Calculated properties

1. (11-20) IrAl3 surface in P63/mmc, t_film = 4.3 Å: PET-OMAD-S (machine-learned potential) surface formation energy 1.45 J/m²
2. (11-20) AlB2-type ThAl2 surface, t_film = 8.8 Å: SevenNet-l3i5 (machine-learned potential) surface formation energy 1.18 J/m²
3. (010) InSn surface in C2/m, t_film = 11.5 Å: GGA-PBEsol surface formation energy 0.42 J/m²
4. (010) MgZn2O3 surface in Imm2, t_film = 14.5 Å: GGA-PBEsol surface formation energy 1.07 J/m²
5. (010) SnSiO4 surface in Cmmm, t_film = 9.7 Å: rigid-ion Morse (force field) surface formation energy 2.02 J/m²
6. TiAl2 in I41/amd, (001) surface, 12.1 Å film: GGA-PBE (remark: doubtful: it includes the strain energy of another functional's geometry) surface formation energy 1.59 J/m²
7. GaAlN2 in P3m1, (11-20) surface, 9.5 Å film: GGA-PBE surface formation energy 1.90 J/m²
8. Ba2ZrS4 in I4/mmm, (100) surface, 9.9 Å film: GGA-PBEsol surface formation energy 0.46 J/m²
9. (110) LaO surface in Fm-3m, t_film = 7.2 Å: GGA-PBEsol surface formation energy 1.48 J/m²
10. (001) TiSi2-type TiGe2 surface, t_film = 6.6 Å: GGA-PBE surface formation energy 1.53 J/m²
11. (10-10) hcp Al surface in P63/mmc, t_film = 9.8 Å: EAM (force field) surface formation energy 0.92 J/m² [experiment: Al (Fm-3m): mean surface energy 1.14 J/m² (in ultra high vacuum or helium)]
12. (110) B2 RuSi surface, t_film = 10.4 Å: MACE-MPA-0 (machine-learned potential) surface formation energy 1.70 J/m²